First-principles data

Q: What does r2SCAN give for Cu_Mg in magnesium aluminate spinel (25% Cu doping)?
A: The net spin moment of the cell is 1 μB and the largest spin moment on one atom is 0.713 μB.